## CaCu5-type LaNi5 [P6/mmm], +3% biaxial strain in the (11-20) plane
PBEsol results
spin polarisation in the vicinity of the Fermi level: -31.82 %
maximum local spin moment: 0.329 Bohr magnetons
strain energy per atom: 17.28 meV per atom
direction-averaged in-plane stress σip (positive for tension): 6.629 GPa

## orthorhombic MgAg2 [Cmcm], at 8 GPa
PBEsol results
mean atomic volume: 16.0 Å³/atom

## GeSi2 [C2/c], -1.2% biaxial strain in the (001) plane
GFN1-xTB (tight binding) results
mean atomic volume: 22.4 Å³/atom

## orthorhombic W3MoSe6Te2 [Pmm2], -1% uniaxial strain along [001]
PBEsol results
remark: doubtful
hole effective mass mh* harmonically averaged over directions: 0.589 m_0

## tetragonal Pt6PbSb [P4/mmm], +1.5% uniaxial strain along [110]
PET-OMat-S (machine-learned potential) results
mean atomic volume: 17.4 Å³/atom

## monoclinic CoCu2In [P2/m], on the lattice of CoCu2Al
PBEsol results
average DOS within approximately ±0.2 eV of the Fermi level: 0.570 states/eV per atom
Fermi-surface average of vF: 3.937 10⁵ m/s
maximum local spin moment: 0.000 Bohr magnetons

## monoclinic GeSiO4 [P21], +1.6% uniaxial strain along [001], other dimensions held
mBJ results
CBM effective mass: 0.74 m_0

## monoclinic LuGa3O6 [Cm]
PBE results
density ρ: 6.310 g/cm3
average nearest-neighbour interatomic distance: 1.898 Å
lattice parameter a: 11.81 Å
b-axis lattice constant: 3.256 Å
c: 7.012 Å
angle β between the conventional lattice vectors a and c: 110.4 degrees